Calculated properties

- RuTaZr, slab cut parallel to the (110) plane, thickness of about 11 Å, with substitution of the outermost Ru by Fe: DFT (r2SCAN) WF 3.9 eV